1. barium silver bismuth arsenide Ba₂Ag₂BiAs (No. 164), periodic 2/2 multilayer: DFT-PBEsol shear modulus (Hill average) 26.39 GPa, Young's modulus (Hill average) 66.24 GPa, Poisson's ratio (Hill average) 0.255, longitudinal speed of sound in a polycrystal 3.319 km/s, transverse speed of sound in a polycrystal 1.903 km/s, elastic Debye temperature 203.9 K